DFT results

| compound | symmetry | method | result |
|---|---|---|---|
| Ca₃Pt₂ | R3̄, rhombohedral | r²SCAN | ρ × λ (worst axis) 38.2 ×10⁻¹⁶ Ω m² |
| Rh₃Ge | I4/mcm, tetragonal | r²SCAN | ρ × λ (worst axis) 16.8 ×10⁻¹⁶ Ω m² |
| Sc₃Hf₂Zr | P2₁/m, monoclinic | r²SCAN | ρ × λ (worst axis) 19.5 ×10⁻¹⁶ Ω m² |
| La₃PdSi₃ | Imm2, orthorhombic | r²SCAN | ρ × λ (worst axis) 157 ×10⁻¹⁶ Ω m²; transport spin polarization 5 % |
| MnGa5 | I4/mcm | r²SCAN | ρ × λ (worst axis) 17.2 ×10⁻¹⁶ Ω m² |
| MnB₂ | Immm, orthorhombic | r²SCAN | ρ × λ (worst axis) 40.1 ×10⁻¹⁶ Ω m²; transport spin polarization 16 % |
| La₃Rh₂Ge₄ | C2/m, monoclinic | r²SCAN | ρ × λ (worst axis) 37.0 ×10⁻¹⁶ Ω m² |
| YNiIn | Pnma | r²SCAN | ρ × λ (worst axis) 25.0 ×10⁻¹⁶ Ω m² |
| VCoPdPt | I-4m2 | r²SCAN | ρ × λ (worst axis) 16.7 ×10⁻¹⁶ Ω m²; transport spin polarization 19 % |
| Zr2Cr3Si | Cmcm | r²SCAN | ρ × λ (worst axis) 42.4 ×10⁻¹⁶ Ω m²; transport spin polarization 7 % |
| Cu₁₄AlSi | Amm2, orthorhombic | r²SCAN | ρ × λ (worst axis) 11.3 ×10⁻¹⁶ Ω m² |
| Li₃AmAs₂ | P3̄m1, trigonal | r²SCAN | ρ × λ (worst axis) 89.7 ×10⁻¹⁶ Ω m² |